Simulation summary

At the PET-OMat-S (machine-learned potential) level, CeSc2In3 (space group P4/mmm) shows a lowest optical phonon at the zone centre (negative if imaginary) of 63.45 cm⁻¹.
At the SevenNet-0 (machine-learned potential) level, La2PbZrO6 (space group R3) shows a lowest optical phonon at the zone centre (negative if imaginary) of 70.38 cm⁻¹.
At the EAM (force field) level, Ag7Pt (space group C2/m) shows a lowest optical phonon at the zone centre (negative if imaginary) of 54.17 cm⁻¹.
At the EAM (force field) level, Ag9Cu (space group Pmmm) (remark: doubtful: it relaxed to a cell whose proportions differ from the given one's by over 8%) shows a lowest optical phonon at the zone centre (negative if imaginary) of 27.99 cm⁻¹.
At the LDA level, InCu2Sb (space group P4/mmm) shows a lowest optical phonon at the zone centre (negative if imaginary) of -61.34 cm⁻¹.
According to GGA-PBEsol, WRe4Al (space group F-43m) has a lowest optical phonon at the zone centre (negative if imaginary) of 64.83 cm⁻¹.
According to r²SCAN, L10 CoPt has a lowest optical phonon at the zone centre (negative if imaginary) of 154.5 cm⁻¹.
At the rVV10 level, C6F8O4 (space group P-1) (under 6 GPa pressure) shows a lowest optical phonon at the zone centre (negative if imaginary) of 82.92 cm⁻¹.
According to GGA-PBEsol, TiMo4In (space group F-43m) has a lowest optical phonon at the zone centre (negative if imaginary) of 131.0 cm⁻¹.
At the PET-OMat-S (machine-learned potential) level, PbCdZnSe3 (space group P3m1) shows a lowest optical phonon at the zone centre (negative if imaginary) of 11.85 cm⁻¹.
At the LDA level, a freestanding sheet of Bi2O2ClBr (-2% equibiaxial in-plane strain) shows a lowest optical phonon at the zone centre (negative if imaginary) of 72.99 cm⁻¹.
At the N12 level, MgAg2SiTe4 (space group I-42m) shows a lowest optical phonon at the zone centre (negative if imaginary) of 36.14 cm⁻¹.